Computed values

Within PBEsol, the band of the twist of CH2 bonded to C and Ga (mixed with the rock of CH3 bonded to C; the higher in wavenumber of 2 such; one mode per cell) at the reacting site after the step O-H* + GaEt3 → O-GaEt2* + C2H6 on hydroxyl-terminated monoclinic HfO2(-111) with 2.3 terminal and 2.3 bridged OH per nm² (1.3 nm² cell) (remark: such values missed their lab check in r2SCAN+rVV10; the product may have lower forms) is found to have a ν̃_harm of 1207 cm^-1.

Within r²SCAN+rVV10//rev-vdW-DF2, Al(C2H5)2F(a) → Al(C2H5)2(a) + F(a) on the Al-terminated (100) face of NiAl (remark: this method puts whole depositions too far uphill) is found to have a ΔE of reaction with adsorbates at infinite separation of -0.06 eV.

Within r2SCAN, molecular N2 at an interstitial site in a-In-Zn-O (In:Zn atomic ratio 1:1) (remark: a learned potential made the glass; not checked against measurements; a lower hop is often missed; one hop doesn't show how mobile it is) is found to have a N2 migration barrier standard deviation (lowest single hop per site, over sites next to voids, defect charge 0) of 0.72 eV.

polar orthorhombic (Pca21) Hf0.5Zr0.5O2 with Sr on 3.12% of the cation sites and compensating vacancies on 1.56% of the O sites ((001) film at +1% biaxial strain, one quasi-random Zr16Hf15SrO63 cell, uniform polarization reversal with the polar and spacer layers swapping roles) was studied in HSE06 on r²SCAN+rVV10 geometries (remark: not checked against measurements; may be too low, as this method's own top may lie elsewhere), where its polarization reversal barrier equals 18.7 meV per formula unit.

The reaction NH* → N* + H* (decomposition of an adsorbed fragment; the group's H moves to a surface Ge atom that is two bonds from its site) bridging the two atoms of one dimer (Ge and Ge) on otherwise clean germanium (001)-(2×1) surface (2.56 nm² cell) was studied in RPBE//r²SCAN+rVV10 (remark: not checked against measurements; a state with two lone dangling bonds may have a lower, spin-polarized form; other bonds change too; the surface rearranged as it relaxed), where its reaction energy (negative = exothermic) equals 0.73 eV.

The band of the O-H stretch of OH bonded to Si (one mode per cell) at the reacting site after the step O-H* + MoCl5 → O-MoCl4* + HCl on hydroxylated (101) face of α-cristobalite SiO2 with 4.9 OH nm⁻² present as single silanols (1.6 nm² cell) was studied in PBEsol (remark: such values missed their lab check in r2SCAN+rVV10; the product may have lower forms), where its ν̃_harm equals 3711 cm^-1.

A Pd interstitial defect (Pd(i)) in quartz-type germanium(IV) oxide was studied in r²SCAN with HSE06 band edges (remark: a lower state may be missing; an unsure finite-size correction), where its ZPL (e⁻ capture at q = +2) equals 3.74 eV, its dFC (electron capture, initial charge state +2) equals 1.54 eV, its mean energy of the phonons coupled to electron capture by a center of charge +2 equals 42 meV, its classical ΔEb for nonradiative electron capture at charge +2 equals 0.79 eV and its PL band width W(300 K) for electron capture by the +2 state equals 0.73 eV.

Within HSE06 on r²SCAN geometries, an O atom (bonded to 1 Ga and 2 Zn; 3.63 Å from the defect) at interstitial H (charge -1; as a hydroxyl; nearest metals Zn at 2.3 Å, Zn at 2.3 Å, Ga at 2.4 Å, Zn at 2.4 Å and Zn at 2.6 Å) in Ga-Zn-O in the amorphous phase (Ga:Zn at. ratio 1:5) (remark: such values missed their lab check; a learned potential made the glass; it may ionize in a larger cell; metals trap two of the electrons, and in HSE06 such forms are almost never as stable as charge +1) is found to have a ¹⁷O quadrupole coupling constant (C_Q) of 4.45 MHz.

Within PBEsol ΔSCF on HSE06 geometries, an added F atom (bonded to 1 C at 1.42 Å; 0.5 Å into the amorphous SiO2 from the interface at the C face (000-1) of 4H-SiC) at a C dangling bond (backed by three Si) with added F (charge 0; 0.2 Å into the 4H-SiC from the interface at the C face (000-1) of 4H-SiC) in a stack of SiO2 on the {0001} faces of 4H-SiC (remark: atoms' shifts narrowly missed their lab check; one small model of the interface) is found to have a F 1s CEBE (zero at EV of 4H-SiC, scale calibrated to one measured line) of 684.91 eV.

Within transition-state theory with Eckart tunneling on ωB97M-V//ωB97X-D3(BJ), the gas-phase silylation MoH2Cp2 + Si2Cl6 → MoH(SiCl3)Cp2 + SiHCl3 (remark: not checked against measurements; part of the path wasn't followed, so the barrier may be higher) is found to have a high-pressure-limit log₁₀(reaction efficiency per collision) at 100 °C of -18.4, a high-pressure-limit log₁₀(reaction efficiency per collision) at 200 °C of -15.9, a high-pressure-limit log₁₀(reaction efficiency per collision) at 300 °C of -14.3 and a high-pressure-limit log₁₀(reaction efficiency per collision) at 400 °C of -13.1.

Within r²SCAN+rVV10 with HSE06 band edges, an Ar interstitial defect (Ar(i)) in orthorhombic diantimony triselenide (with the pure elements as reservoirs) (remark: a lower state may be missing; not converged with the cell's size; not checked against measurements) is found to have a formation energy (EF = Eg/2) of 1.56 eV and a q minimizing the formation energy E_f(q) at EF = Eg/2 above the VBM of 0.00 e.

Within PBEsol at r²SCAN's lattice, P at the Si position adjacent to Ti at the Hf position (PSi–TiHf) in hafnon (hafnium(IV) silicate) (charge 0, C2v symmetry, local vibrational mode: the highest of 2) (remark: its lab check passed, but had no case like this; may lie within the host's longitudinal optical band) is found to have a ν_harm of 1116 cm^-1.

the reaction SiH3CH3* → CH3* + SiH3* on Si-terminated Mo3Si(110) precovered with 8.9 Cl per nm² (1.35 nm² cell) was studied in RPBE//rev-vdW-DF2 (remark: the layer rearranges into a higher form than its reference, and a lower one may exist), where its intrinsic activation energy of the surface step, from the adsorbed reactant equals 4.38 eV, its reverse Ea relative to isolated adsorbed products equals 1.26 eV and its transition-state energy referenced to the vapour-phase reactant equals 4.44 eV.

an extra Ga atom in amorphous W36Si14N50 (relaxed from the largest voids, mean over sites) was studied in RPBE on r²SCAN geometries (remark: the same calculation in r2SCAN missed its lab check; a learned potential made the glass; the glass settled further at some sites; single hops understate the barrier to diffusion), where its lowest hopping barrier (single jump) equals 0.90 eV and its solution energy at the saddle point of the lowest-barrier hop, relative to bulk Ga equals 1.78 eV.

Within r2SCAN, an O atom (neighbours Ga at 1.90 Å (which has 4 O), Zn at 1.91 Å (4 O), In at 2.08 Å (5 O); 3.68 Å from the defect) at interstitial H (charge -1; as H on metal; nearest metals Zn at 1.7 Å, Ga at 1.8 Å, In at 2.6 Å, Ga at 3.0 Å and Zn at 3.0 Å) in amorphous indium gallium zinc oxide with an atomic ratio of In:Ga:Zn = 2:1:3 (remark: not checked against measurements; a learned potential made the glass; usually not the lowest form at this charge; without the cell's charged background, about 0.2 eV higher per unit of positive charge; with the core hole its sign may differ) is found to have an initial-state O 1s core-level shift (CLS) from the mean O binding energy in the defect-free film of -0.41 eV and an initial-state O 1s core-level binding energy shift relative to the same atom in the defect-free structure of -0.33 eV.

Pt migration by the vacancy mechanism in Ru2Al3 (I4/mmm) (starting from Pt on Al's site and a vacancy of Al, whose lowest pair has Pt moved to Ru's site) was studied in r2SCAN (remark: this method missed its lab check; an upper bound), where its diffusion activation energy at constant vacancy concentration equals 0.76 eV.